DFT results

N3TiY2 in P63/mmc | r²SCAN | enthalpy of formation -1.72 eV/atom
Ca2LaO6Ta in P-1 | r²SCAN | enthalpy of formation -3.45 eV/atom